Simulation summary

Q: What does DFT-r2SCAN give for the (010) facet of MoAs$_{2}$ (Cmc2$_{1}$) (11.7 Å film)?
A: The mean distance to the nearest neighbour is 2.473 Å, the distance between the film's outermost nuclei is 10.71 Å and the shortest distance between two atoms is 2.383 Å.

Q: What does DFT-HSE06 give for the (100) facet of La$_{5}$PAs$_{4}$ (Immm) (8.6 Å film)?
A: The electron affinity is 3.1 eV.

Task: estimate the DFT-r2SCAN result for the (001) facet of SC16 GaAs (Pa$\bar{3}$) (6.9 Å film).
Answer: mean distance to the nearest neighbour 2.423 Å, distance between the film's outermost nuclei 6.242 Å and shortest distance between two atoms 2.407 Å

Q: What does DFT-HSE06 give for the (100) facet of Y$_{3}$ZnN (Cmcm) (7.0 Å film)?
A: The work function is 2.5 eV.

Q: What does PET-MAD-S 1.6 (machine-learned potential) give for Y$_{3}$Ru$_{2}$Ge$_{4}$ (C2/m)?
A: The formation energy is -0.8 eV/atom.

Task: estimate the DFT-PBEsol result for the (001) surface of Tl2RuCl2Br4 (C2/m) (11.6 Å film).
Answer: work function 5.7 eV

Q: What does DFT-PBEsol give for LiAuHg4In2S8 (Pm)?
A: The transverse speed of sound in a polycrystal is 1.503 km/s and the elastic Debye temperature is 174.0 K.

Task: estimate the N12 result for a Sb-on-S substitution (next to 1 Cr, 2 Ga and 1 Mg) in MgCrGaS$_{4}$ (Imma) (1 in 16) (remark: doubtful: it includes the strain energy of another functional's geometry).
Answer: substitution energy 2.8 eV

Q: What does DFT-r2SCAN give for the (110) surface of BaSrZnP2 (Cmc21) (8.2 Å film)?
A: The surface energy is 0.8 J/m2.

Q: What does WC give for Fe$_{2}$Ni$_{7}$ (P$\bar{3}$1m)?
A: The density of states within about 0.2 eV of the Fermi level is 0.992 states/eV per atom, the spin polarisation near the Fermi level is -67.28 % and the largest spin moment on one atom is 2.634 μB.

Task: estimate the DFT-HSE06 result for the (11$\bar{2}$0) facet of MgSc$_{2}$MnO$_{6}$ (R$\bar{3}$) (10.5 Å film).
Answer: mean distance to the nearest neighbour 1.923 Å, distance between the film's outermost nuclei 9.460 Å and shortest distance between two atoms 1.768 Å

Q: What does GAM give for a (101) thin film of Ti$_{4}$SiBi$_{2}$ (about 9 Å thick (on the ordered crystal's own axes), with Hf for the outermost Ti)?
A: The work function is 3.5 eV.

Task: estimate the HISS+SOC result for the (010) facet of Ge$_{5}$S$_{2}$Se$_{2}$Te (Cm) (5.9 Å film) (remark: doubtful: it includes the strain energy of another functional's geometry).
Answer: surface energy 0.3 J/m2

Task: estimate the HISS result for Pd$_{2}$Sn$_{4}$Sb (R$\bar{3}$m).
Answer: density of states within about 0.4 eV of the Fermi level 0.394 states/eV per atom

Q: What does HSE06+D3 give for a sheet of BiSb2GaTe6 (Cm) (2 layers)?
A: The mean distance to the nearest neighbour is 2.819 Å, the height between the outermost atoms is 18.51 Å and the mean spacing of the layers is 10.66 Å.

Q: What does DFT-r2SCAN give for a neutral Mo vacancy (next to 2 Ta and 6 W) in TaW5Mo6 (Immm) (24-atom cell)?
A: The mean outward shift of the defect site's first shell of neighbours is -0.035 Å and the largest shift of a host atom is 0.087 Å.

Task: estimate the PBEsol+DMFT result for a Lu-on-Ti substitution in 1T-TiS$_{2}$ (P$\bar{3}$m1) (1 in 9).
Answer: largest lasting moment of a d shell in the paramagnet 0.015 μB and largest instantaneous moment of a d shell 1.442 μB

Task: estimate the DFT-PBEsol result for the (100) facet of La$_{2}$PdO$_{2}$ (I4/mmm) (5.9 Å film).
Answer: work function 2.7 eV

Task: estimate the DFT-r2SCAN result for a neutral As vacancy (site 1 of 4) in Ga3PAs2 (P3m1) (36-atom cell).
Answer: mean outward shift of the defect site's first shell of neighbours -0.241 Å and largest shift of a host atom 0.335 Å

Q: What does DFT-PBEsol give for the (010) surface of Sc2SbBi (Pbcm) (3.6 Å film)?
A: The surface energy is 0.8 J/m2.

Task: estimate the DFT-r2SCAN result for a two-dimensional structure of MgPSe$_{3}$.
Answer: ionization energy 6.3 eV

Q: What does DFT-HSE06 give for an Au-on-Y substitution (site 1 of 3) in B-type Y$_{2}$O$_{3}$ (16.7% Au) (remark: doubtful: the cells may differ in a second way, such as a distortion that only some of them made, so their differences needn't come from the stated change)?
A: The calculated widest gap near the Fermi level is 3.732 eV and the calculated gap between filled and empty levels is 3.732 eV.
Measurements on undoped Y2O3 (Ia-3) find a band gap of 5.5 eV.

Q: What does DFT-r2SCAN give for a neutral At vacancy in Sr2CuO2At (R-3m) (42-atom cell)?
A: The net spin moment of the cell is 1 μB and the largest spin moment on one atom is 0.013 μB.

Task: estimate the r2SCAN+rVV10 result for a Ge-on-In substitution in Cu$_{2}$InBi$_{2}$Se$_{2}$O$_{4}$ (I4/mmm) (1 in 4).
Answer: substitution energy 1.3 eV